We ran GGA-PBEsol on LiGa2 (space group Fm-3m) (on the lattice of AuGa2) and found that its density of states within about 0.2 eV of the Fermi level is 0.410 states/eV per atom, its mean Fermi velocity is 11.33 10⁵ m/s, its shear modulus (Hill average) is 1.05 GPa, its Young's modulus (Hill average) is 3.10 GPa, its elastic constant C11 is 24.96 GPa and its elastic constant C12 is 23.28 GPa.

We ran GGA-PBE on N4Nb3V (space group P-6m2) and found that its density of states within about 0.2 eV of the Fermi level is 0.268 states/eV per atom.

We ran LDA on B2 RuSc (-0.5% isotropic strain within the (001) plane) and found that its density of states within about 0.2 eV of the Fermi level is 0.854 states/eV per atom, its mean Fermi velocity is 5.504 10⁵ m/s, its Drude plasma energy (mean over directions) is 7.710 eV, its Drude plasma energy (in the basal plane) is 7.713 eV, its Drude plasma energy (along c) is 7.704 eV and its resistivity times mean free path, ρλ (mean over directions) is 6.174 10⁻¹⁶ Ω m².

We ran GGA-PBEsol on NTiW (space group P4/nmm) and found that its density of states within about 0.2 eV of the Fermi level is 0.802 states/eV per atom, its shear modulus (Hill average) is 106.5 GPa, its Young's modulus (Hill average) is 280.6 GPa, its elastic constant C11 is 451.8 GPa, its elastic constant C12 is 223.9 GPa and its elastic constant C13 is 164.3 GPa.

We ran GGA-PBE on ReW (space group Pm-3m) and found that its density of states within about 0.2 eV of the Fermi level is 0.861 states/eV per atom.

We ran optB86b-vdW on AgCuIrRu (space group P3m1) and found that its density of states within about 0.2 eV of the Fermi level is 0.778 states/eV per atom and its mean Fermi velocity is 4.627 10⁵ m/s.

When AgSn3 (space group I4/mmm) is calculated with r²SCAN, the density of states within about 0.2 eV of the Fermi level is 0.453 states/eV per atom and the mean Fermi velocity is 10.46 10⁵ m/s.

We ran LDA on B11 AgTi and found that its density of states within about 0.2 eV of the Fermi level is 0.484 states/eV per atom and its mean Fermi velocity is 3.730 10⁵ m/s.